Simulation summary

Formula	Symmetry	Case	Method	Calculated band gap [eV]
La2YTaO7	Cmmm	at 10 GPa	DFT-PBE	3.06